First-principles data

Crystal & Space group & System & Theory & Result \\
\hline
CrRu5Al4 & P4/mmm & - & r2SCAN meta-GGA & net magnetization 0.11 μB/atom \\
PdNi₆ & I4/mmm & Au_{Pd} defect, 1 in every 5 substituted & r2SCAN+rVV10 & mean density of states in a window of roughly ±0.4 eV centred on EF 1.182 states/eV per atom; spin polarization near the Fermi level -73.77 %; total magnetization of the cell 23.83 Bohr magnetons; maximum local spin moment 0.842 Bohr magnetons \\